compound	symmetry	case	method	remark	result
Si4TaTi3	Pmmm	+1% (100) biaxial strain	r²SCAN	-	DOS within ~0.2 eV of EF 0.563 states/eV per atom
Cu3In	Pm-3m	on the lattice of Ag3In	GGA-PBE	-	DOS within ~0.2 eV of EF 0.366 states/eV per atom; average electron speed at the Fermi level 10.48 10⁵ m/s
AlAsGa2N2	P3m1	-	GGA-PBEsol	-	DOS within ~0.2 eV of EF 0.154 states/eV per atom
Cr2CoGa	Fm-3m	at 3 GPa	GGA-PBE	-	DOS within ~0.2 eV of EF 1.087 states/eV per atom; average electron speed at the Fermi level 1.844 10⁵ m/s; largest local spin magnetic moment μ_spin 2.213 μ_B
HfTiNbN3	P3m1	-	r²SCAN	-	DOS within ~0.2 eV of EF 0.361 states/eV per atom
AsIn	P63/mmc	-	PBE+D3(BJ)	-	DOS within ~0.2 eV of EF 0.403 states/eV per atom; average electron speed at the Fermi level 7.880 10⁵ m/s
MoW3	Fm-3m	+1% biaxial strain in the (001) plane	GGA-PBE	doubtful: the k-mesh, or the interpolation on it, may be too coarse	DOS within ~0.2 eV of EF 0.513 states/eV per atom; average electron speed at the Fermi level 5.324 10⁵ m/s
Th2SbN2	I4/mmm	at 2 GPa	r²SCAN	-	DOS within ~0.2 eV of EF 0.201 states/eV per atom
C2HfW	R-3m	[1-100] axis strained uniaxially by +1%	GGA-PBE	-	DOS within ~0.2 eV of EF 0.286 states/eV per atom; average electron speed at the Fermi level 5.991 10⁵ m/s; E_strained − E_unstrained 1.657 meV per atom; uniaxial tensile stress (negative in compression) 4.707 GPa
Ag3B2Zr	P6/mmm	-	GGA-PBEsol	-	DOS within ~0.2 eV of EF 0.364 states/eV per atom
antiperovskite CCo3Sn	-	-	WC	-	DOS within ~0.2 eV of EF 0.805 states/eV per atom; spin polarization near the Fermi level -12.59 %; largest local spin magnetic moment μ_spin 0.518 μ_B
4H-Ag	P63/mmc	+3% shear strain between [0001] and [11-20]	GGA-PBE	doubtful: the differences between the cells may be largely numerical noise or rounding	DOS within ~0.2 eV of EF 0.281 states/eV per atom
cubic CZr	-	-	revPBE	-	DOS within ~0.2 eV of EF 0.153 states/eV per atom; average electron speed at the Fermi level 5.632 10⁵ m/s
ordered Zr0.4Ti0.6N	C2/m	+1.5% (001) biaxial strain	DFT-LDA	-	DOS within ~0.2 eV of EF 0.398 states/eV per atom; E_strained − E_unstrained 8.394 meV per atom; avg. in-plane stress (+ = tension) 8.578 GPa
body-centered cubic Mo	-	-	RPBE	-	DOS within ~0.2 eV of EF 0.622 states/eV per atom; average electron speed at the Fermi level 8.034 10⁵ m/s
CoCuS2	R-3m	-	r²SCAN	-	DOS within ~0.2 eV of EF 0.304 states/eV per atom; average electron speed at the Fermi level 3.516 10⁵ m/s
MnFePd3Ni3	Pmmm	+2.4% uniaxial strain along [010]	r²SCAN	-	DOS within ~0.2 eV of EF 0.487 states/eV per atom; spin polarization near the Fermi level -43.94 %; largest local spin magnetic moment μ_spin 4.009 μ_B; E_strained − E_unstrained 3.609 meV per atom; uniaxial tensile stress (negative in compression) 3.799 GPa
Nb3W	P4/mmm	+0.8% (100) biaxial strain	GGA-PBEsol	-	DOS within ~0.2 eV of EF 1.077 states/eV per atom; E_strained − E_unstrained 1.217 meV per atom; avg. in-plane stress (+ = tension) 1.441 GPa
Ge2RuSi2Zr	C2	[010] axis strained uniaxially by -3%	RPBE	doubtful: the average over energy may be far from the value at the Fermi level itself, and can even change the other way	DOS within ~0.2 eV of EF 0.227 states/eV per atom
Hf2S3Se3V	P3m1	-	vdW-DF-cx	doubtful	DOS within ~0.2 eV of EF 0.222 states/eV per atom; spin polarization near the Fermi level 72.98 %
Ge2Pd3Pt2Si3	P3m1	at p = 10 GPa	r²SCAN	-	DOS within ~0.2 eV of EF 0.379 states/eV per atom
MoS2Se2Ti	P3m1	using the WMoS2Se2 cell parameters	PBE+D3(BJ)	-	DOS within ~0.2 eV of EF 0.235 states/eV per atom
SnGe6C	P3m1	+3% uniaxial strain along [0001], other dimensions held	GFN1-xTB (tight binding)	-	DOS within ~0.2 eV of EF 0.156 states/eV per atom; E_strained − E_unstrained 7.289 meV per atom; uniaxial tensile stress (negative in compression) 3.567 GPa
MgCNi3	Pm-3m	-	GGA-PBE	-	DOS within ~0.2 eV of EF 0.865 states/eV per atom